crystal	system	method	remark	¹⁷O quadrupole coupling constant (C_Q) [MHz]
amorphous indium gallium zinc oxide with an atomic ratio of In:Ga:Zn = 4:2:3	O atom (bonded to 1 In, 1 Ga and 1 Zn; 2.41 Å from the defect) at interstitial H (charge +1; as a hydroxyl; nearest metals In at 2.6 Å, In at 2.7 Å, In at 2.8 Å, In at 2.9 Å and Ga at 3.1 Å)	LAK on r2SCAN geometries	such values missed their lab check; a learned potential made the glass	4.62
amorphous indium gallium oxide with an atomic In:Ga ratio of 1:5	O atom (bonded to 3 Ga; 3.53 Å from the defect) at interstitial H (charge -1; as H on metal; nearest metals Ga at 1.5 Å, Ga at 2.7 Å, Ga at 2.8 Å, Ga at 2.9 Å and Ga at 3.1 Å)	HSE06 on r2SCAN geometries	such values missed their lab check; a learned potential made the glass; usually not the lowest form at this charge	5.24